Calculations on YZrBi in #139 with DFT (r2SCAN) yield a volume of 26.6 Å^3/atom.

Calculations on HfZr2TiO8 in Imm2 with DFT-PBEsol yield a volume of 12.0 Å^3/atom.

Calculations on Hg2Zn3S4Se in #8 with DFT-PBEsol yield a volume of 22.0 Å^3/atom.

Calculations on Be2Ru in #194 with PET-OMat-S (machine-learned potential) yield a volume of 9.6 Å^3/atom.

Calculations on Pb3ZnSTe2Se in #6 with PET-OMAD-S (machine-learned potential) yield a volume of 29.8 Å^3/atom.

With DFT (r2SCAN), we obtain for Pt3Pd2Zn4 in #164 a volume of 14.2 Å^3/atom.

Calculations on Cs3K2AuBi2 in #12 with PET-MAD-S 1.6 (machine-learned potential) yield a volume of 42.5 Å^3/atom.

Calculations on CaTiSeO6 in #149 with DFT-PBEsol yield a volume of 12.0 Å^3/atom.